Calculated properties

CH<sub>3</sub>C(O)O(ads) on Rh(100) | RPBE//rev-vdW-DF2 (remark: the same calculation in rev-vdW-DF2 missed its lab check) | formation energy (against CH4(g), H2O(g) and H2(g)) 2.34 eV
RuO(EtCp) adsorbed on Ru(10-15) precovered with 11.8 O per nm², 1.35 nm² cell | rev-vdW-DF2 (remark: this method missed its lab check on clean surfaces; the layer rearranges into a higher form than its reference, and a lower one may exist; the search may have missed a lower arrangement of the layer) | formation energy (against Ru(s), CH4(g), H2O(g) and H2(g)) 7.21 eV
additional O adatom on Al/Rh-terminated RhAl(110) already covered with 5.9 O per nm², 1.01 nm² cell | rev-vdW-DF2 (remark: this method missed its lab check on clean surfaces) | formation energy (against H2O(g) and H2(g)) -0.52 eV | change in adsorption energy from the clean surface (positive if weaker) 0.04 eV
interstitial O in amorphous In-Ga-Zn oxide (In:Ga:Zn = 3:1:1), at a site where it rests at charge 0 as a peroxide ion, with O bonded to In at 2.26 Å, In at 2.29 Å, In at 2.31 Å, and O bonded to In at 2.27 Å, In at 2.28 Å, Fermi level at the conduction band minimum, against ½O2 | HISS (remark: a learned potential made the glass; not checked against measurements, and a related check on crystals missed; one site in one model; includes a lasting rearrangement of the glass) | formation energy (charge -2) -0.66 eV
SiH<sub>3</sub>SiH<sub>2</sub> adsorbed on Mo(321) already carrying 7.2 Cl adatoms per square nanometre, 1.11 nm² cell | RPBE//rev-vdW-DF2 (remark: the same calculation in rev-vdW-DF2 missed its lab check on clean surfaces; the layer rearranges into a higher form than its reference, and a lower one may exist; an adsorbate has partly split; an adsorbed state may be short-lived) | formation energy (against SiH4(g) and H2(g)) -0.05 eV | change in adsorption energy from the clean surface (positive if weaker) 2.43 eV
interstitial H near the interface of orthorhombic HfO2(100) on amorphous SiO2, 2.8 Å into the amorphous SiO2 from interface 2, bonded to 1 O at charge +1, bonded to 1 Hf + 1 Si at charge -1, Fermi level at the VBM of orthorhombic HfO2, against H2 molecules | r²SCAN (remark: one site in one model; not checked against measurements) | formation energy (charge 0) 2.20 eV
Hf(CH<sub>3</sub>NCH<sub>2</sub>) adsorbate on the Si termination of HfSi(210) (axis convention b < c < a) | r2SCAN+rVV10//rev-vdW-DF2 (remark: the same calculation in rev-vdW-DF2 missed its lab check) | formation energy (against Hf(s), CH4(g), NH3(g) and H2(g)) 2.12 eV
Sc/Si-terminated ScSi(010) (axes c < a < b) with adsorbed cyclo[C(CH<sub>3</sub>)CH<sub>2</sub>CH<sub>2</sub>CH<sub>2</sub>CH<sub>2</sub>] | r2SCAN+rVV10//rev-vdW-DF2 (remark: the same calculation in rev-vdW-DF2 missed its lab check) | formation energy (against CH4(g) and H2(g)) 4.33 eV
Zn on Hf's site near the interface of amorphous HfO2 on amorphous In3GaZn2O8, 2.0 Å into the amorphous HfO2 from interface 1, at a site bonded to 8 O, Fermi level at the VBM of amorphous In3GaZn2O8, against hcp Zn and hcp Hf | r²SCAN (remark: one site in one model; includes a wider rearrangement of the stack; not checked against measurements) | formation energy (charge 0) 8.87 eV
H interstitial in amorphous In-Mg-O (In:Mg = 5:1), mean over sites, Fermi level at the conduction band minimum, against ½H2 | HISS (remark: a learned potential made the glass; not checked against measurements) | formation energy (charge +1) -0.79 eV | formation energy (charge -1, counting only the hydride at -1) 1.16 eV
CH<sub>2</sub>CCH<sub>2</sub>O(ads) on Co(0001) | optB88-vdW//rev-vdW-DF2 (remark: the same calculation in rev-vdW-DF2 missed its lab check) | formation energy (against CH4(g), H2O(g) and H2(g)) 3.19 eV
CCHCH<sub>2</sub>CHCCHCHC(ads) on Pt(111) | rev-vdW-DF2 (remark: this method missed its lab check) | formation energy (against CH4(g) and H2(g)) 7.75 eV
H_ad on the Al-terminated RuAl(100) slab already carrying 5.6 Cl adatoms per nm², 1.07 nm² cell | optB88-vdW//rev-vdW-DF2 (remark: the same calculation in rev-vdW-DF2 missed its lab check on clean surfaces; the search may have missed a lower arrangement of the layer) | formation energy (against H2(g)) -0.29 eV | change in adsorption energy from the clean surface (positive if weaker) -0.04 eV
O interstitial near the amorphous Al<sub>2</sub>O<sub>3</sub>/amorphous In<sub>3</sub>GaZn<sub>2</sub>O<sub>8</sub> interface, 2.6 Å into the amorphous In3GaZn2O8 from interface 2, bonded to 1 O + 1 Zn at charge +1, bonded to 1 Ga + 1 In + 1 Zn at charge -2, Fermi level at the VBM of amorphous In3GaZn2O8, against O2 molecules | r²SCAN (remark: one site in one model; not checked against measurements) | formation energy (charge 0) 0.77 eV
SiH<sub>2</sub>I adsorbed on Si-terminated NiSi<sub>2</sub>(111) precovered with 8.7 Cl per nm², 1.15 nm² cell | rev-vdW-DF2 (remark: this method missed its lab check on clean surfaces; the surface itself rearranges; an adsorbed state may be short-lived) | formation energy (against SiH4(g), HI(g) and H2(g)) -0.16 eV | change in adsorption energy from the clean surface (positive if weaker) 1.41 eV
atomic carbon on the aluminum/cobalt-terminated CoAl(110) surface precovered with oxygen at 6.6 atoms/nm², 0.91 nm² cell | optB88-vdW//rev-vdW-DF2 (remark: the same calculation in rev-vdW-DF2 missed its lab check on clean surfaces) | formation energy (against CH4(g) and H2(g)) 1.44 eV | change in adsorption energy from the clean surface (positive if weaker) -0.07 eV